Simulation summary

At the r2SCAN level, CsKScBiS$_4$ in P2/m, #10 shows a theoretical minimum direct band gap of 2.225 eV.